K6Fe3Br14 (P1) by r²SCAN+U+rVV10 -> distance between the nearest iron and bromine atoms 2.35 Å, distance between the nearest potassium and bromine atoms 3.17 Å
Cu2FeI4 (I-42m, no. 121) by r²SCAN+U+rVV10 -> distance between the nearest copper and iodine atoms 2.60 Å, distance between the nearest iron and iodine atoms 2.66 Å
NaGa2I3 (I4/mmm, no. 139) by r²SCAN+rVV10 -> distance between the nearest sodium and iodine atoms 3.18 Å, distance between the nearest gallium and iodine atoms 3.22 Å
Rb4TlZn3F12 (Im-3m, no. 229) by r2SCAN -> distance between the nearest zinc and fluorine atoms 1.93 Å, distance between the nearest thallium and fluorine atoms 2.32 Å, distance between the nearest rubidium and fluorine atoms 3.01 Å
BaPbBr2F2 (P4mm) by r2SCAN -> distance between the nearest lead and fluorine atoms 2.59 Å, distance between the nearest barium and fluorine atoms 2.64 Å, distance between the nearest lead and bromine atoms 3.28 Å, distance between the nearest barium and bromine atoms 3.34 Å
Y8SbP3Te4 (R-3m, no. 166) by r²SCAN+rVV10 -> distance between the nearest yttrium and phosphorus atoms 2.81 Å, distance between the nearest yttrium and antimony atoms 2.96 Å, distance between the nearest yttrium and tellurium atoms 3.03 Å
EuZnAsH (P3m1) by r2SCAN -> distance between the nearest zinc and hydrogen atoms 1.73 Å, distance between the nearest europium and hydrogen atoms 2.44 Å, distance between the nearest zinc and arsenic atoms 2.46 Å
ScZrRuAg (P4mm) by r2SCAN -> distance between the nearest zirconium and ruthenium atoms 2.77 Å, distance between the nearest scandium and ruthenium atoms 2.82 Å, distance between the nearest scandium and silver atoms 2.96 Å